According to HSE06, monoclinic Na3BP2 in No. 14 has a lattice thermal conductivity along a at 300 K by the Boltzmann equation in HSE06 of 0.88 W/(m K), a lattice thermal conductivity along b at 300 K by the Boltzmann equation in HSE06 of 0.84 W/(m K), a lattice thermal conductivity along c at 300 K by the Boltzmann equation in HSE06 of 1.11 W/(m K), a free path beyond which half of the heat is carried at 300 K by the Boltzmann equation in HSE06 of 8.9 nm, a mean lattice thermal conductivity with one isotope of each element at 300 K by the Boltzmann equation in HSE06 of 0.95 W/(m K) and a share of the heat-carrying phonons' scattering that is by four-phonon collisions at 300 K by the Boltzmann equation in HSE06 of 21.5 %.
According to HSE06, rhombohedral magnesium nitride chloride (Mg2NCl) in No. 166 has a lattice thermal conductivity along a at 300 K by the Boltzmann equation in HSE06 of 11.21 W/(m K), a lattice thermal conductivity along b at 300 K by the Boltzmann equation in HSE06 of 11.21 W/(m K), a lattice thermal conductivity along c at 300 K by the Boltzmann equation in HSE06 of 4.42 W/(m K), a free path beyond which half of the heat is carried at 300 K by the Boltzmann equation in HSE06 of 7.8 nm, a mean lattice thermal conductivity with one isotope of each element at 300 K by the Boltzmann equation in HSE06 of 9.28 W/(m K) and a share of the heat-carrying phonons' scattering that is by four-phonon collisions at 300 K by the Boltzmann equation in HSE06 of 22.1 %.
At the HSE06 level, monoclinic tellurium pentoxide (Te2O5) in No. 4 shows a lattice thermal conductivity along a at 300 K by the Boltzmann equation in HSE06 of 6.91 W/(m K), a lattice thermal conductivity along b at 300 K by the Boltzmann equation in HSE06 of 8.57 W/(m K), a lattice thermal conductivity along c at 300 K by the Boltzmann equation in HSE06 of 3.30 W/(m K), a free path beyond which half of the heat is carried at 300 K by the Boltzmann equation in HSE06 of 41.2 nm, a mean lattice thermal conductivity with one isotope of each element at 300 K by the Boltzmann equation in HSE06 of 6.20 W/(m K) and a share of the heat-carrying phonons' scattering that is by four-phonon collisions at 300 K by the Boltzmann equation in HSE06 of 10.4 %.
At the HSE06 level, tetragonal ordered Mg0.5Cd0.25Zn0.25O in No. 121 shows a lattice thermal conductivity along a at 300 K by the Boltzmann equation in HSE06 of 27.99 W/(m K), a lattice thermal conductivity along b at 300 K by the Boltzmann equation in HSE06 of 27.99 W/(m K), a lattice thermal conductivity along c at 300 K by the Boltzmann equation in HSE06 of 16.63 W/(m K), a free path beyond which half of the heat is carried at 300 K by the Boltzmann equation in HSE06 of 87.9 nm, a mean lattice thermal conductivity with one isotope of each element at 300 K by the Boltzmann equation in HSE06 of 25.63 W/(m K) and a share of the heat-carrying phonons' scattering that is by four-phonon collisions at 300 K by the Boltzmann equation in HSE06 of 6.0 %.